Computed values

crystal & symmetry & system & theory & remark & result \\
\hline
Pd2NiSb6 & P-31m & - & SCAN+rVV10 & - & density of states N(E) averaged over approximately EF ± 0.2 eV 0.384 states/eV per atom \\
YCo2Zn & R3m & (11-20) surface, 8.0 Å film & hybrid DFT (HSE06) & - & density of states N(E) averaged over approximately EF ± 0.2 eV 0.323 states/eV per atom; spin polarization near EF 32.42 %; largest on-site spin moment 1.980 μB \\
Nb11Ta & - & slab cut parallel to the (001) plane, t ≈ 15 Å, outermost Nb atoms replaced with W & hybrid DFT (HSE06) & - & density of states N(E) averaged over approximately EF ± 0.2 eV 1.008 states/eV per atom \\
ordered Hf0.5Zr0.5Ag & P4mm, tetragonal & (1 1 0) facet, film thickness 4.8 Å & DFT-PBEsol & - & density of states N(E) averaged over approximately EF ± 0.2 eV 1.168 states/eV per atom \\
Mg3Pd & P63/mmc & - & DFT (r2SCAN) & - & density of states N(E) averaged over approximately EF ± 0.2 eV 0.432 states/eV per atom \\
AlAu3Mn2 & P4mm, tetragonal & (1 1 0) facet, film thickness 7.1 Å & hybrid DFT (HSE06) & - & density of states N(E) averaged over approximately EF ± 0.2 eV 0.297 states/eV per atom; largest on-site spin moment 4.513 μB \\
Ru2CoNi & P-6m2 & (11-20) surface, 3.9 Å film & DFT (r2SCAN) & - & density of states N(E) averaged over approximately EF ± 0.2 eV 1.222 states/eV per atom; spin polarization near EF -34.68 %; largest on-site spin moment 1.984 μB \\
PtHf6Se2 & P-62m, hexagonal & (10-10) facet, film thickness 12.8 Å & SCAN+rVV10 & - & density of states N(E) averaged over approximately EF ± 0.2 eV 0.691 states/eV per atom \\
Ta2RuN3 & P-62m & (10-10) surface, 4.4 Å film & r2SCAN+SOC & - & density of states N(E) averaged over approximately EF ± 0.2 eV 0.960 states/eV per atom \\
InFeZr2 & P4/mmm, tetragonal & (1 1 0) facet, film thickness 8.9 Å & DFT-PBEsol & - & density of states N(E) averaged over approximately EF ± 0.2 eV 0.715 states/eV per atom; largest on-site spin moment 0.000 μB \\
Al2CuSc3 & P4/mmm, tetragonal & (1 0 1) facet, film thickness 15.3 Å & hybrid DFT (HSE06) & - & density of states N(E) averaged over approximately EF ± 0.2 eV 0.412 states/eV per atom \\
Co8Ir & I4/mmm, tetragonal & - & DFT (r2SCAN) & - & density of states N(E) averaged over approximately EF ± 0.2 eV 0.721 states/eV per atom; spin polarization near EF -61.58 %; Hill-averaged shear modulus GH 102.8 GPa; E_VRH 265.5 GPa; C11 392.8 GPa; C12 76.90 GPa \\
Ni2PtSc3 & P4/mmm, tetragonal & - & DFT (r2SCAN) & - & density of states N(E) averaged over approximately EF ± 0.2 eV 0.581 states/eV per atom \\
ZnAg2Sr & R3m, rhombohedral & (11-20) facet, film thickness 4.5 Å & DFT-PBEsol & - & density of states N(E) averaged over approximately EF ± 0.2 eV 0.350 states/eV per atom \\
YMg4Ca5 & P4/mmm, tetragonal & (1 1 0) facet, film thickness 5.5 Å & DFT (r2SCAN) & doubtful & density of states N(E) averaged over approximately EF ± 0.2 eV 0.968 states/eV per atom \\
SrHfPt & P4/nmm & - & rev-vdW-DF2 & - & density of states N(E) averaged over approximately EF ± 0.2 eV 0.877 states/eV per atom \\